Computed values

- Sc-doped monoclinic HfO2 (P21/c) with Sc on 12.5% of cation sites and charge-compensating vacancies on 3.12% of O sites, +2% biaxial strain relative to the polar phase's (001) plane, lowest-energy orientation for this phase, one Hf28Sc4O62 SQS cell: HSE06 on r2SCAN+rVV10 geometries (remark: not checked against measurements) computed band gap (counting any defect levels) 5.07 eV
- amorphous Al2O3 with 7.2 OH per 100 Å² of surface, HfCl4 adsorbed on a full inhibitor layer of aniline (bound by aniline + OH* → C6H6N* + H2O; 4.5 per nm²), cell footprint 1.11 nm², gas pressure set to 10 Pa: transition-state theory on rev-vdW-DF2//r2SCAN+rVV10 (remark: not checked against measurements; one patch of a glass that a learned potential made; the slab has a lower form; with estimated vibrations) common logarithm of the fraction of sites occupied by the intact molecule at equilibrium at 250 °C, disregarding reactions -10.5
- gaseous Ti(iBu)(OMe)3: PBE0-D3(BJ) molecular dipole 1.67 D, ε_HOMO -6.69 eV, computed HOMO-LUMO separation 6.15 eV, ZPE correction to the electronic energy 645.0 kJ mol⁻¹, S°_298 573 J/(mol K), strongest infrared absorption peak, harmonic wavenumber 1206 cm^-1
- α-quartz SiO2 in P3221, Au on Si's site, net spin 1 μB at charge 0 and 0 μB at charge -1: HISS (remark: such values missed their lab check) reorganization energy in charge state 0, from the optimized geometry of charge state -1 1.04 eV, Huang–Rhys factor on the q = 0 potential energy surface, starting from the q = -1 structure 33, 1D effective phonon energy ħΩ, charge 0, 0/-1 CCD 24 meV, reorganization energy in charge state -1, from the optimized geometry of charge state 0 1.08 eV, Huang–Rhys factor on the q = -1 potential energy surface, starting from the q = 0 structure 32, 1D effective phonon energy ħΩ, charge -1, 0/-1 CCD 26 meV
- RhCl(CO)2* + BH2* → Rh(CO)2* + BH2Cl* on Rh(211): r2SCAN+rVV10//rev-vdW-DF2 (remark: this method puts whole depositions too far uphill; the slab's lower magnetic state isn't used) ΔE of reaction with adsorbates at infinite separation 0.21 eV
- H at an interstitial site in amorphous In-Ga-Zn oxide (In:Ga:Zn = 1:3:6 at. ratio), site mean: HSE (remark: a learned potential made the glass; not checked against measurements; the RPA puts such levels lower in energy) (+1/-1) transition level below the conduction band minimum (only hydride configurations counted for charge -1) -0.59 eV
- gas-phase reaction WCp2H2 + NH3 → WCpH2(NH2) + CpH: transition-state theory on ωB97M(2)//PBE0-D3(BJ) (remark: not checked against measurements; the saddle lies below the separated products; the barrier from the reactants' complex may be much higher) log10 k_eff (s⁻¹) per molecule at 100 Pa co-reactant pressure and 200 °C -19.8, log10 k_eff (s⁻¹) per molecule at 100 Pa co-reactant pressure and 300 °C -15.9, log10 k_eff (s⁻¹) per molecule at 100 Pa co-reactant pressure and 400 °C -13.2
- B20 RuSi, Se on the Si site (Se_Si): r2SCAN with HSE06 band edges + a hydrogenic model with r2SCAN's band mass (remark: an unsure finite-size correction; spin-orbit coupling matters here, and is left out; a level near a band edge may be too shallow; this method missed its lab check) (2+/+) thermodynamic transition level above the valence band edge 0.70 eV, (2+/+) thermodynamic transition level below the conduction band edge 0.05 eV, (+/0) thermodynamic transition level above the valence band edge 0.73 eV, (+/0) thermodynamic transition level below the conduction band edge 0.01 eV
- Al6Re in Cmcm, Re on Al's site, site of multiplicity 8 and symmetry m..: r2SCAN + dilute-defect thermodynamics (remark: not checked against measurements) effective defect formation energy E_f,eff from the local Arrhenius slope of concentration at 300 °C, stoichiometric compound 1.94 eV, apparent defect formation energy at 300 °C, 0.2 at.% excess Al 3.19 eV, apparent defect formation energy at 300 °C, 0.2 at.% excess Re 0.00 eV
- Cu in Fm-3m, no. 225, interstitial C paired with Si substituting for Cu, 108-atom host supercell: r²SCAN (remark: not checked against measurements; only an order of magnitude, with no vibrational entropy) common logarithm of the equilibrium pair formation constant at 100 °C (pairs over the product of unbound solutes, each normalised per host atom, at infinite dilution) 2.0, common logarithm of the equilibrium pair formation constant at 400 °C (pairs over the product of unbound solutes, each normalised per host atom, at infinite dilution) 1.7
- bcc Mo Σ3 (111)[1-10] symmetric tilt grain boundary containing Cu solute, 1 solute atom per 0.69 nm²: r²SCAN (remark: only its sign was checked against measurements) ΔW_sep per solute atom (Rice-Wang), as-cleaved solute site, negative for embrittlement -0.14 eV, change in work of separation per unit area (solute left in its as-cleaved position) -0.03 J/m2
- an extra Bi atom in amorphous Al2O3, Fermi level at mid-gap: r²SCAN (remark: not checked against measurements; a learned potential made the glass) most stable charge state 1 e
- a-InGaZnO4 obtained at a quenching rate of 270 K ps⁻¹, Zn atom (neighbours O at 1.97, 1.99, 2.08, 2.11 and 2.27 Å; H at 1.83 Å; nearest metal Zn at 3.12 Å; 1.83 Å from the defect) at interstitial H (charge 0; as H on metal; nearest metals Zn at 1.8 Å, Ga at 2.0 Å, Zn at 2.7 Å, In at 3.1 Å and Ga at 3.1 Å): r²SCAN (remark: a learned potential made the glass; the structure isn't a minimum in HSE06; this form is never the stable one in HSE06) integrated s spin density within the atom's PAW sphere -0.011 electrons, l = 1 projected spin population in the atom's PAW augmentation sphere 0.001 electrons, d component of the site-projected spin magnetisation (PAW sphere) 0.061 electrons
- hcp Ru, interstitial N diffusion, path: the lowest for long-range travel along one line: RPBE (remark: a rival form or path lies close; the same calculation in PBEsol missed its lab check) lowest principal value of the elastic dipole difference, saddle point minus orientation-averaged ground state (positive = expansive) -6.3 eV, middle principal value of the elastic dipole difference between the transition state and the orientational average of the ground state, positive for expansion 9.1 eV, maximum eigenvalue of the elastic dipole difference P_saddle − ⟨P_gs⟩, with ⟨ ⟩ the average over orientations (positive = expansive) 9.1 eV
- polar orthorhombic HfO2 (space group 29) with cation-site Y at 6.25% and compensating O vacancies on 1.56% of the O sublattice, (001)-oriented film, ε = +2% (biaxial), one Hf30Y2O63 special quasirandom structure, monodomain, x1 along the long cell axis, x3 along P referenced to fluorite: LDA (remark: not checked against measurements) elastic constant C11 317 GPa, elastic constant C22 376 GPa, elastic constant C33 354 GPa, elastic constant C23 117 GPa, elastic constant C13 100 GPa, elastic constant C12 109 GPa
- aqueous [NbOF4(H2O)]⁻, distorted octahedral, singlet: ωB97M-V/SMD//B3LYP-D4 with no outer waters ε_HOMO -11.468 eV, E(LUMO) (may correspond to a diffuse state) 0.815 eV, continuum solvation energy -273.9 kJ mol⁻¹, dipole moment in the center-of-mass frame 7.27 D
- P in place of one Ti atom 0.6 Å below the Si/Ti-terminated C54-TiSi2(131) surface, axes a < b < c, P relaxes off the site: RPBE on rescaled rev-vdW-DF2 geometries (remark: the same calculation in rev-vdW-DF2 missed its lab check on pure metals; run without spin, though it may be magnetic; metastable, as the impurity lies lower away from the site) ΔE_sub (P from PH3(g) − 3/2 H2(g), Ti to Ti(s)) 2.25 eV, seg. energy (ref. like site at depth 4.6 Å, negative favors this site) -1.48 eV
- gas-phase ion-pair formation e⁻ + Mo(EtCp)(CO) → Mo(EtCp)⁻ + CO⁺ + e⁻: B2GP-PLYP-D3(BJ)//ωB97X-D3(BJ) (remark: not checked against measurements; spin-contaminated) reaction threshold energy from thermochemistry at 0 K 15.72 eV
- the gas-phase dissociation Hthd⁻ → (CH3)3CCCHC(O)C(CH3)3 + OH⁻, parent molecule: 2,2,6,6-tetramethyl-3,5-heptanedione (enol): ωB97M-V//ωB97X-D3(BJ) (remark: not checked against measurements; more diffuse functions might bind the anion more; the ion is at best metastable; a dipole-bound anion wouldn't show in this basis) dissociation energy at 0 K 3.47 eV
- CF on H-terminated Si0.5Ge0.5(100)-(2×1), with one H per dimer atom, coverage 0.82 per nm², reacted: CHF (with H from the surface, on Ge and Si): rev-vdW-DF2//r2SCAN+rVV10 (remark: not checked against measurements; one random arrangement of the alloy) reactive adsorption energy relative to the gas-phase molecule (negative = exothermic) -3.87 eV
- formation of SiH3SiH2* and HCl* from Si2H6* and Cl* on Ni-terminated δ-Ni2Si(100), axes chosen so that b < a < c: harmonic transition-state theory on r2SCAN+rVV10//rev-vdW-DF2 (remark: the same calculation in rev-vdW-DF2 missed its lab check on barriers) log10 of the site-normalized forward rate constant in s⁻¹ at unit coverages, 200 °C -1.5, log10 of the site-normalized forward rate constant in s⁻¹ at unit coverages, 300 °C 1.1, log10 of the site-normalized forward rate constant in s⁻¹ at unit coverages, 400 °C 2.9
- gaseous Ir(MeCp)(C2H4)2⁺, doublet, cation of: bis(ethylene)(methylcyclopentadienyl)iridium: ωB97X-D3(BJ) Hirshfeld partial charge on iridium 0.29 e, Hirshfeld charge of the methylcyclopentadienyl group 0.42 e, least positive Hirshfeld charge on one ethylene ligand 0.13 e, most positive Hirshfeld charge on one ethylene ligand 0.15 e, Hirshfeld spin population ρ_spin(Ir) 0.49, integrated Hirshfeld spin density on the methylcyclopentadienyl ligand 0.26
- β-Si3N4 in P6_3/m, no. 176, O-O pair (O_N–O_i), charge -3, on the N site with 3 Si at 1.73 to 1.74 Å, atom: Si with 2 O at 1.76 to 1.78 Å, 3 N at 1.84 to 2.02 Å and 1 Si at 2.34 Å, 1.3 Å from the defect: r²SCAN net Bader charge on Si in the ground state 2.96 e, Bader charge difference Δq of Si (defective minus pristine crystal) -0.12 e
- La2CuGe6 in Amm2, no. 38, crystal structure from r2SCAN, cell edges b, a, c in order of increasing length: r²SCAN average carrier speed at the Fermi level 6.97 ×10⁵ m/s